Simulation summary

r²SCAN, quasi-harmonic to first order predicts that ordered InSb₀.₅P₀.₅ in I-42d, No. 122 has a mean linear thermal expansion coefficient at 300 K from r2SCAN of 5.6 ×10⁻⁶ K⁻¹, a linear thermal expansivity α averaged from 300 K to 1000 K using the r2SCAN meta-GGA of 6.1 ×10⁻⁶ K⁻¹, a Grüneisen γ (300 K, r²SCAN) of 0.70 and a (∂P/∂T)_V at 300 K (r2SCAN) of 0.91 MPa/K.
r²SCAN, quasi-harmonic to first order gives zinc(II) sulfate (ZnSO₄) in I-4, No. 82 a mean linear thermal expansion coefficient at 300 K from r2SCAN of 8.5 ×10⁻⁶ K⁻¹, a Grüneisen γ (300 K, r²SCAN) of 0.25, a (∂P/∂T)_V at 300 K (r2SCAN) of 0.44 MPa/K, a linear thermal expansion coefficient along the a axis at 300 K (r2SCAN) of 23.8 ×10⁻⁶ K⁻¹, an αb (300 K, r2SCAN) of 23.8 ×10⁻⁶ K⁻¹ and a r²SCAN linear thermal expansion coefficient αc at 300 K of -22.3 ×10⁻⁶ K⁻¹.
r²SCAN, quasi-harmonic to first order predicts that gamma-molybdenum monocarbide in P-6m2, No. 187 has a mean linear thermal expansion coefficient at 300 K from r2SCAN of 4.0 ×10⁻⁶ K⁻¹, a linear thermal expansivity α averaged from 300 K to 1000 K using the r2SCAN meta-GGA of 5.3 ×10⁻⁶ K⁻¹, a Grüneisen γ (300 K, r²SCAN) of 1.52, a (∂P/∂T)_V at 300 K (r2SCAN) of 4.27 MPa/K, a linear thermal expansion coefficient along the a axis at 300 K (r2SCAN) of 4.2 ×10⁻⁶ K⁻¹ and an αb (300 K, r2SCAN) of 4.2 ×10⁻⁶ K⁻¹. Experiment gives MoC (hexagonal) a linear thermal expansion coefficient of 5.76 10⁻⁶/K.
r²SCAN, quasi-harmonic to first order predicts that ordered Ga₀.₂₅Al₁.₇₅O₃ in R-3, No. 148 has a mean linear thermal expansion coefficient at 300 K from r2SCAN of 5.8 ×10⁻⁶ K⁻¹, a linear thermal expansivity α averaged from 300 K to 1000 K using the r2SCAN meta-GGA of 7.8 ×10⁻⁶ K⁻¹, a Grüneisen γ (300 K, r²SCAN) of 1.39 and a (∂P/∂T)_V at 300 K (r2SCAN) of 4.30 MPa/K.
r²SCAN, quasi-harmonic to first order gives Ni2PdP in Cmcm a mean linear thermal expansion coefficient at 300 K from r2SCAN of 12.4 ×10⁻⁶ K⁻¹, a linear thermal expansivity α averaged from 300 K to 1000 K using the r2SCAN meta-GGA of 13.3 ×10⁻⁶ K⁻¹, a Grüneisen γ (300 K, r²SCAN) of 2.26 and a (∂P/∂T)_V at 300 K (r2SCAN) of 7.21 MPa/K.
r²SCAN, quasi-harmonic to first order predicts that AgNi₈Sc₃ in R3m, No. 160 has a mean linear thermal expansion coefficient at 300 K from r2SCAN of 11.2 ×10⁻⁶ K⁻¹, a linear thermal expansivity α averaged from 300 K to 1000 K using the r2SCAN meta-GGA of 12.0 ×10⁻⁶ K⁻¹, a Grüneisen γ (300 K, r²SCAN) of 1.76 and a (∂P/∂T)_V at 300 K (r2SCAN) of 5.25 MPa/K.
r²SCAN, quasi-harmonic to first order predicts that LiKTe in P4/nmm, No. 129 has a mean linear thermal expansion coefficient at 300 K from r2SCAN of 29.7 ×10⁻⁶ K⁻¹, a Grüneisen γ (300 K, r²SCAN) of 1.40 and a (∂P/∂T)_V at 300 K (r2SCAN) of 1.80 MPa/K.
r²SCAN, quasi-harmonic to first order gives NaCl-type dysprosium monophosphide a mean linear thermal expansion coefficient at 300 K from r2SCAN of 8.9 ×10⁻⁶ K⁻¹, a linear thermal expansivity α averaged from 300 K to 1000 K using the r2SCAN meta-GGA of 9.3 ×10⁻⁶ K⁻¹, a Grüneisen γ (300 K, r²SCAN) of 1.44 and a (∂P/∂T)_V at 300 K (r2SCAN) of 2.42 MPa/K.